DFT results

| Crystal | Symmetry | System | Functional | Remark | Result |
|---|---|---|---|---|---|
| hexagonal close-packed iridium | - | - | DFT (LDA) | - | density of states within about 0.2 eV of the Fermi level 1.165 states/eV per atom; mean Fermi velocity 5.401 10⁵ m/s |
| Fe3In2 | R-3m | under biaxial strain of +1% in the (0001) plane, other dimensions fixed | vdW-DF-C09 | - | density of states within about 0.2 eV of the Fermi level 0.867 states/eV per atom; spin polarisation near the Fermi level -49.09 %; largest spin moment on one atom 2.039 μB |
| ScNbSe4 | P-6m2 | +2.4% biaxial strain in the (0001) plane | DFT (r2SCAN) | - | density of states within about 0.2 eV of the Fermi level 1.118 states/eV per atom |
| HfNbN2 | P4/mmm | - | rev-vdW-DF2 | - | density of states within about 0.2 eV of the Fermi level 0.441 states/eV per atom; mean Fermi velocity 8.359 10⁵ m/s |
| TaWTe4 | P-6m2 | ε_biax = -1% in the (0001) plane | DFT (LDA) | - | density of states within about 0.2 eV of the Fermi level 0.576 states/eV per atom; energy relative to the unstrained cell 2.978 meV/atom; mean in-plane stress, positive in tension -1.820 GPa |
| Hf5Al2C3 | R-3m | ε_biax = +0.5% in the (0001) plane | DFT-PBE | - | density of states within about 0.2 eV of the Fermi level 0.268 states/eV per atom; energy relative to the unstrained cell 0.743 meV/atom; mean in-plane stress, positive in tension 1.742 GPa |
| titanium diselenide (TiSe2) | P42/nmc | - | DFT (LDA) | doubtful | density of states within about 0.2 eV of the Fermi level 0.294 states/eV per atom |
| TiNbN2 | P4/mmm | - | SCAN | doubtful: the k-mesh, or the interpolation on it, may be too coarse | density of states within about 0.2 eV of the Fermi level 0.461 states/eV per atom; mean Fermi velocity 7.748 10⁵ m/s |
| WMoN2 | Pmm2 | - | LDA (VWN) | - | density of states within about 0.2 eV of the Fermi level 0.531 states/eV per atom |
| niobium phosphide (NbP) | P-6m2 | ε_biax = -1.5% in the (0001) plane | DFT-PBE | - | density of states within about 0.2 eV of the Fermi level 0.223 states/eV per atom; mean Fermi velocity 3.054 10⁵ m/s; energy relative to the unstrained cell 6.371 meV/atom; mean in-plane stress, positive in tension -4.176 GPa |
| BaSrHgAs2 | P3m1 | uniaxially strained by +4.5% along [1-100], zero transverse strain | DFT-PBE | doubtful | density of states within about 0.2 eV of the Fermi level 0.131 states/eV per atom |
| Zr2MoRu3Si3 | Amm2 | -1% [100] uniaxial strain | DFT-PBE | - | density of states within about 0.2 eV of the Fermi level 0.588 states/eV per atom |